Simulation summary

At the r²SCAN level, Ni2Rh4Pt3 (C2/m) shows an E_f of -0.03 eV per atom.

According to r²SCAN+rVV10, BaLaNi2Sb2 (P-3m1, No. 164) has an E_f of -0.85 eV per atom.